Calculated properties

Al5As3Sb2 [Imm2], +3% biaxial strain in the (001) plane, other dimensions held
functional: PET-MAD-S 1.6 (machine-learned potential)
energy relative to the unstrained cell: 18.18 meV/atom
mean in-plane stress, positive in tension: 3.610 GPa

ScAg2NaCl6 [R-3, #148], uniaxial strain ε = +2% along [1-100]
functional: r2SCAN
energy relative to the unstrained cell: 0.813 meV/atom
uniaxial stress, positive in tension: 0.553 GPa

Bi2CoO6 [P-31m, #162], uniaxial strain ε = +1.6% along [0001]
functional: r2SCAN
energy relative to the unstrained cell: 1.036 meV/atom

Al2Rh3Fe [P4/mmm, #123], uniaxial strain ε = +1.5% along [100]
functional: SevenNet-l3i5 (machine-learned potential)
energy relative to the unstrained cell: 0.594 meV/atom
uniaxial stress, positive in tension: 0.946 GPa

GaInBP3 [P3m1, #156], (0001) plane strained biaxially by +1%, remaining dimensions unchanged
functional: MACE-MPA-0 (machine-learned potential)
energy relative to the unstrained cell: 1.869 meV/atom
mean in-plane stress, positive in tension: 1.524 GPa

Au [Fm-3m, #225], uniaxial strain ε = +1.5% along [001]
functional: WC
remark: doubtful: the k-mesh, or the interpolation on it, may be too coarse
energy relative to the unstrained cell: 0.063 meV/atom
uniaxial stress, positive in tension: 0.506 GPa

Ga2InP3 [P3m1, #156], biaxially strained by -0.8% in the (0001) plane
functional: r2SCAN
energy relative to the unstrained cell: 1.564 meV/atom
mean in-plane stress, positive in tension: -1.441 GPa

Zn2HgCdS4 [P-42m, #111], +1.8% shear deformation between [110] and [001]
functional: PET-OMAD-S (machine-learned potential)
energy relative to the unstrained cell: 0.769 meV/atom
shear stress: 0.616 GPa

stannite-type SnCdCu2Te4, uniaxial strain ε = -1.6% along [001]
functional: PBEsol
energy relative to the unstrained cell: 0.814 meV/atom
uniaxial stress, positive in tension: -0.538 GPa

Ti4HfS10 [C2/m, #12], (001) plane strained biaxially by +1.6%, remaining dimensions unchanged
functional: rVV10
energy relative to the unstrained cell: 4.399 meV/atom
mean in-plane stress, positive in tension: 2.098 GPa

Cd3PBrI2 [Pm, #6], uniaxial strain ε = +0.75% along [010]
functional: CHGNet 0.3.0 (machine-learned potential)
energy relative to the unstrained cell: 0.105 meV/atom
uniaxial stress, positive in tension: 0.113 GPa

PtRbO6Cl [P312, #149], uniaxial strain ε = +0.5% along [0001]
functional: SevenNet-0 (machine-learned potential)
energy relative to the unstrained cell: 0.069 meV/atom
uniaxial stress, positive in tension: 0.292 GPa